When Cd substituting for Zn in NaZnSeH in R-3m (1 in 8) is calculated with HSE06 hybrid DFT, the calculated widest gap near the Fermi level is 3.159 eV and the calculated gap between filled and empty levels is 3.159 eV.
When Ti$_{4}$GaSn in P$\bar{6}$m2 is calculated with r2SCAN meta-GGA, the density of states within about 0.2 eV of the Fermi level is 0.908 states/eV per atom.